Simulation summary

TaCpN adsorbed on N-terminated ε-TaN(10-11) by rev-vdW-DF2 -> intramolecular Ta–N bond length of the adsorbed species 2.07 angstrom